Calculated properties

crystal, symmetry, functional, bulk elastic modulus [GPa], lab value
orthorhombic MoNSiW, #25, PET-MAD-S 1.6 (machine-learned potential), 250, -
Ba2La4SO7, R3m, DFT (PBEsol), 81, -
monoclinic P2Pd, #15, r2SCAN meta-GGA, 122, -
NbIrCo, P63/mmc, HSE06 hybrid DFT, 300, -
orthorhombic GaMn6Si3Sn2, #65, MACE-MPA-0 (machine-learned potential), 83, -
monoclinic AlBiTe3, #11, DFT (PBEsol), 32, -
hexagonal C2SiTi, #186, MACE-MPA-0 (machine-learned potential), 135, -
trigonal Au4CuIn, #156, SevenNet-0 (machine-learned potential), 99, -
orthorhombic As4MoTaW2, #38, DFT (PBEsol), 206, -
monoclinic NbTa2W3, #10, MACE-MPA-0 (machine-learned potential), 292, -
triclinic Br3ClCsOV, #1, DFT (PBEsol), 8, -
Pd2AuCu2, C2/m, DFT (PBEsol), 183, -
hexagonal HfPd2Zn, #194, PET-MAD-S 1.6 (machine-learned potential), 151, -
tetragonal CsF5Sn2, #139, WC, 38, -
Ta7Mo, Cmmm, HSE06 hybrid DFT, 210, -
trigonal Ge3Si2Sn3, #156, DFT (PBEsol), 60, -
triclinic Ag2In2Se3Te3Zn2, #1, PET-OMAD-S (machine-learned potential), 48, -
orthorhombic CPbSi4, #44, PET-OMat-S (machine-learned potential), 81, -
tetragonal BiCa2NaO, #123, DFT (PBEsol), 53, -
monoclinic S5Sc4Se, #6, DFT (PBEsol), 45, -
cubic CoIrMgZr, #216, HSE06 hybrid DFT, 171, -
orthorhombic As3BiTl4, #38, PET-OMAD-S (machine-learned potential), 39, -
trigonal HfLaNbO6, #163, SevenNet-l3i5+D3(BJ) (machine-learned potential), 134, -
rhombohedral In4PSb3, #160, PET-OMAD-S (machine-learned potential), 45, -
orthorhombic Cu2Sc2Zn, #71, DFT (PBEsol), 99, -
CaCu4P2, R-3m, PET-OMAD-S (machine-learned potential), 98, -
tetragonal Cl4CsTlZn, #107, DFT-LDA, 28, -
rock-salt TlCl, Fm-3m, DFT (PBEsol), 23, TlCl (Pm-3m): bulk modulus = 23.8 GPa
orthorhombic AlV7, #65, DFT (PBEsol), 182, -
rhombohedral LaO6Sc3, #148, DFT (PBEsol), 137, -
rhombohedral CdSbTeTl, #160, PET-OMat-S (machine-learned potential), 32, -
cubic Hf3TiZn4, #229, HSE06 hybrid DFT, 118, -